DFT results

r²SCAN+rVV10 gives Au3Sb2F18 [P21/c] a computed E_g of 1.2 eV.
HSE06 predicts that C8H15AlN4O8P2 [P-1] has a computed E_g of 5.8 eV.
r2SCAN predicts that Ca2FeGe2 [C2/m] has a computed E_g of 0.0 eV.
HSE06 gives RbYF4 [Cmcm] a computed E_g of 8.3 eV.